Formula  Space group  System  Theory  Remark  Result
clean Rh(111)  -  surface Rh atom (bonded to 9 Rh, and to Cl and Ta of the adsorbate; 0.1 Å above the adsorbate-free surface's top heavy atom; one of 2 alike) beside the adsorbed product of the step TaCl5 → TaCl4* + Cl*, areal coverage of 1.01 per square nanometer  RPBE ΔSCF on r2SCAN+rVV10 geometries  its lab check passed, but had no case like this; the product may have lower forms  core-level Rh 3d5/2 binding energy (from the Fermi level, calibrated to one measured line) 306.95 eV; core-level Rh 3d5/2 binding-energy shift (relative to the substrate's own line) -0.27 eV
amorphous oxide of In and Ga in the atomic ratio 1:2  -  O atom (bonded to 1 In and 2 Ga; 3.35 Å from the defect) at interstitial H (charge -1; as H on metal; nearest metals Ga at 1.6 Å, Ga at 2.0 Å, Ga at 2.9 Å, Ga at 3.0 Å and In at 3.1 Å)  HSE06 on r2SCAN geometries  such values missed their lab check; a learned potential made the glass; usually not the lowest form at this charge  quadrupole coupling C_Q of ¹⁷O 5.56 MHz
(01-12) InF3 surface  -  ligand transfer F* + CCl4 → Cl* + CFCl3, which hands Cl to a top In atom (originally bonded to 6 F), cell area 1.17 nm²  r2SCAN+rVV10  -  zero-point correction to the adsorption energy before reaction 0.02 eV; zero-point correction to the reaction energy (from the separated reactants to the separated products) 0.02 eV
monoclinic zirconia  No. 14  (Nb_Zr–V_O) defect complex, most favourable atomic arrangement for each defect charge  HSE06  the supercell may bias an open shell's anisotropy; not checked against measurements  change in formation energy at a hydrostatic volume change of -1.5% (charge -1, Fermi level at the valence band top) -4 meV; change in formation energy at a hydrostatic volume change of +1.5% (charge -1, Fermi level at the valence band top) 19 meV; change in formation energy at -2% biaxial strain in the (001) plane (charge -1, Fermi level at the valence band top) 46 meV; change in formation energy at +2% biaxial strain in the (001) plane (charge -1, Fermi level at the valence band top) -102 meV; change in formation energy at -1% strain under uniaxial stress along [100] (charge -1, Fermi level at the valence band top) 36 meV; change in formation energy at +1% strain under uniaxial stress along [100] (charge -1, Fermi level at the valence band top) -37 meV
Ga7AlAs8  F-43m  Sb on Al's site, an ordered alloy  HSE06  -  distance from the Sb atom to its nearest neighbour, As (charge +2) 2.59 Å; displacement of the Sb atom from the lattice site (charge +2) 0.03 Å; distance from the Sb atom to its nearest neighbour, As (charge 0) 2.67 Å; displacement of the Sb atom from the lattice site (charge 0) 0.50 Å
c-indium oxide  -  Y_In center, In(C2) site, q = +2, without phonon-carrier scattering, n_def = 1e20 cm⁻³  PBEsol (partly with r2SCAN force constants) + T-matrix and Boltzmann transport  the same calculation in r2SCAN missed its lab check on dopants that give free carriers  mean phonon-defect scattering rate from the mass change alone (0.5 THz) 0.00086 ns⁻¹; mean phonon-defect scattering rate from the mass change alone (1 THz) 0.014 ns⁻¹; mean phonon-defect scattering rate from the mass change alone (1.5 THz) 0.072 ns⁻¹; mean phonon-defect scattering rate from the mass change alone (2 THz) 0.25 ns⁻¹; mean phonon-defect scattering rate from the mass change alone (3 THz) 1.7 ns⁻¹; mean phonon-defect scattering rate from the mass change alone (4 THz) 6.1 ns⁻¹
tungsten mononitride (WN)  No. 221  Pt interstitial migration  r²SCAN  -  Bader charge of Pt (in the lowest state) 0.39 e; magnetic moment of Pt (in the lowest state) 0 μB; relaxation volume (in the lowest state) 8.6 Å³; shortest Pt-N distance (in the lowest state) 2.05 Å
dissociation of Al(CH3CH(CH2)CH3)(CH2CHCH2)* into Al(CH2CHCH2)* and CH3CH(CH2)CH3* on Al-terminated Ni2Al3(10-11)  -  -  harmonic transition-state theory on optB88-vdW//rev-vdW-DF2  the same calculation in rev-vdW-DF2 missed its lab check on barriers  log10 of the forward rate constant in s⁻¹ (200 °C) 5.6; log10 of the forward rate constant in s⁻¹ (300 °C) 6.8; log10 of the forward rate constant in s⁻¹ (400 °C) 7.6; log10 of the backward rate constant in s⁻¹ (300 °C, per site at unit coverages) 4.4
amorphous oxide of Ga and Zn in the atomic ratio 1:1  -  O atom (bonded to 1 Ga and 2 Zn; 2.62 Å from the defect) at interstitial H (charge -1; as H on metal; nearest metals Zn at 1.7 Å, Zn at 1.7 Å, Zn at 2.8 Å, Zn at 3.1 Å and Ga at 3.2 Å)  HSE06 on r2SCAN geometries  such values missed their lab check; a learned potential made the glass; usually not the lowest form at this charge; the sign means little, as η is near 1  quadrupole coupling C_Q of ¹⁷O 4.72 MHz
bare TiN(100) modified by 3:1 Cl-for-N replacement (2.8/nm²)  -  recoil ejection of N from the surface, one trajectory with 11.79 eV imparted along the outward normal to N lying 2.65 Å below the uppermost atom and held to the surface by 4 N-Ti bonds, 0.71 nm² surface cell at 0 K  r2SCAN molecular dynamics  -  rise of the N (at 66.49 fs) 3.51 Å; rise of the N (at 122 fs) 4.00 Å; rise of the N (at 144.46 fs) 4.52 Å; rise of the N (at 160.36 fs) 5.05 Å; rise of the N (at 174.63 fs) 5.57 Å
oxygen interstitial (O_i) in amorphous In-Ga oxide with In:Ga = 1:1  -  at a site where it rests at charge 0 as a peroxide ion, with O bonded to Ga at 1.89 Å, In at 2.21 Å, and O bonded to In at 2.15 Å, Ga at 2.27 Å, In at 2.37 Å  HISS  a learned potential made the glass; not checked against measurements, and a related check on crystals missed; a single hole may be bound too weakly; one site in one model  effective correlation energy U -0.18 eV
vacancy-compensated Y-doped Hf0.25Zr0.75O2 (monoclinic, P21/c) with 6.25% Y on cation sites and 1.56% vacancies on O sites  -  zero external stress, random alloy modelled by one Zr23Hf7Y2O63 SQS  r2SCAN+rVV10  -  effective coordination number of Y 6.8; mean bond length of Y 2.268 Å; effective coordination number of Zr 6.6; mean bond length of Zr 2.138 Å; effective coordination number of Hf 6.6; mean bond length of Hf 2.124 Å
pentatitanium trisilicide (Ti5Si3)  No. 193  Ir_Si center, element-rich limits at μi = μi(pure element) or where a vacancy formation energy reaches zero, other compounds neglected  PBEsol on r2SCAN geometries  not checked against measurements  solution energy (Ti-rich, Ir from bulk Ir) -1.22 eV; solution energy (Si-rich, Ir from bulk Ir) 1.02 eV
low quartz (silica)  -  (As_Si–C_O) defect complex, M_tot = 0 μ_B at q = +1, M_tot = 1 μ_B at q = 0  DD-r2SCAN  it has rearranged away from the named sites; the same atoms are lower as another defect; such values missed their lab check  emission width at 0 K (electron capture at charge +1) 0.68 eV; emission width at 0 K (hole capture at charge 0) 0.69 eV
HfZrO4  P-1  Pt on Hf's site, an ordered alloy, with the pure elements as reservoirs  HSE06  a hybrid suits this metal reservoir poorly; not checked against measurements  formation energy with Fermi level at valence band top (charge -4) 25.79 eV
bare monoclinic HfO2(-111)  -  reaction SiCl4 → SiCl3* + Cl* (dissociative adsorption), surface supercell of 1.31 nm²  r2SCAN+rVV10  not checked against measurements  adsorption energy before reaction (negative if bound) -1.80 eV; reaction energy (from the separated reactants to the product) -2.62 eV; reaction energy (from the separated reactants to the product, at the best site found) -2.86 eV
Ge-Ge scission by NH2O⁻(aq) (Ge model cluster: GeH(GeH3)2-GeH3)  -  direct mechanism with no adduct intermediate, 3 additional explicit waters, etchant concentration 1 mol/L  ωB97M-V/SMD//B3LYP-D4  this method missed its lab check; no saddle was found, so a constrained structure stands in for it  electronic energy of the first transition state relative to the separated reactants (Ge-O forms and Ge-Ge breaks) 30.5 kJ/mol
clean (100) surface of MgO  -  surface O atom (bonded to 5 Mg, and to Al of the adsorbate; 0.3 Å above the adsorbate-free surface's top heavy atom) beside intact adsorbed AlMe2(OiPr), areal coverage of 0.71 per square nanometer  HSE06 ΔSCF on r2SCAN+rVV10 geometries  its lab check passed, but had no case like this  core-level O 1s binding energy (from the vacuum level of the adsorbate-free surface, calibrated to one measured line) 534.70 eV; core-level O 1s binding-energy shift (relative to the substrate's own line) 1.00 eV
Co_Ti at the coincidence-site interface between C54 TiSi2(001) and bilayer graphene  -  most stable site, one solute atom per 0.59 nm², matched at 1:4 surface cells, rotated by 0.1°, graphene strained by -2.8% and -3.4%, with a the shortest axis and c the longest  r2SCAN+rVV10  an idealized interface, with no sites tried inside the graphene  shortest Co-Si distance from the solute 2.20 Å; shortest Co-Ti distance from the solute 2.93 Å; Bader charge of the Co solute -0.56 e; Hirshfeld magnetic moment of the Co solute 0.00 μB; Voronoi volume of the Co solute 14.2 Å³
monoclinic HfO2(001) slab supported on non-crystalline SiO2  -  O vacancy with 2 Al in place of 2 Hf beside it (charge -2; 1.3 Å into the monoclinic HfO2 from the interface; nearest its centre are Al at 1.2 Å, Al at 1.6 Å and O at 2.4 Å) in a stack  PBEsol on HSE06 geometries  atoms' shifts narrowly missed their lab check; one small model of the interface; includes a wider rearrangement of the stack  initial-state O 1s binding-energy shift caused by the defect (one atom 3.0 Å from the defect's centre, the lower in value of 2 sorts there) -1.08 eV; initial-state O 1s binding-energy shift caused by the defect (one atom 3.0 Å from the defect's centre, the higher in value of 2 sorts there) -0.61 eV; initial-state Si 2p binding-energy shift caused by the defect (one atom 3.0 Å from the defect's centre) -0.80 eV; initial-state O 1s binding-energy shift caused by the defect (one atom 3.2 Å from the defect's centre, the lower in value of 2 sorts there) -1.59 eV; initial-state O 1s binding-energy shift caused by the defect (one atom 3.2 Å from the defect's centre, the higher in value of 2 sorts there) -1.17 eV; initial-state Hf 4f binding-energy shift caused by the defect (one atom 3.2 Å from the defect's centre) -0.69 eV
diamond (carbon)  -  Co_C center, charge 0, spin 1/2, about C2v symmetry, nucleus: C with 3 C at 1.51 to 1.52 Å and 1 Co at 1.75 Å, 1.75 Å from the atom with the most spin, mean of 2 alike  DD-PBE0 on HSE06 geometries  -  isotropic ¹³C hyperfine coupling a -15.0 MHz; axial ¹³C hyperfine coupling b (A∥ = a + 2b) -1.25 MHz; net spin on the atom (in its Voronoi cell) -0.011 electrons
borophosphosilicate glass (BPSG) with 3 B and 2 P atoms per 14 Si atoms (Si28B6P4O75 cell)  -  reaction P=O + HCl → P(Cl)-OH of one molecule with one P=O bond, at one 1.45 Å bond picked for a low transition state and for a low product, with the attacked P bonded to 4 O, and the double bond's O to 1 P, with the molecule beside it, before it reacts  r2SCAN+rVV10  the glass is a bond-switching model  distance from the attacked P to the double bond's O 1.47 Å; distance from the attacked P to the molecule's Cl 3.36 Å; distance from the molecule's Cl to the transferred H 1.38 Å; distance from the double bond's O to the transferred H 1.46 Å
Y-substituted anatase TiO2 with 2 Y on the Ti sublattice and 1 vacancy on the O sublattice per 12 f.u.  -  lowest in energy of the arrangements tried, cell shape and volume relaxed, space group P1, parent anatase cell axes with a ≤ b  LDA  the same calculation in r2SCAN+rVV10 missed its lab check; the cell is polar, so this may be a frozen ferroelectric's response  soft-mode share of the ionic permittivity along c 0.14
zinc oxide (ZnO)  -  N_i center, q = +1, S = 2/2, without phonon–carrier scattering, n_def = 1×10²⁰ cm⁻³  r2SCAN + T-matrix and Boltzmann transport  this method missed its lab check on dopants that give free carriers; the defect's scattering is probably a little low; leaves out scattering by the defect's spin or reorientation; the longest shear waves are probably too slow; rough, as an atom is too loosely held to be harmonic  mean phonon-defect scattering rate (0.5 THz) 0.024 ns⁻¹; mean phonon-defect scattering rate (1 THz) 0.32 ns⁻¹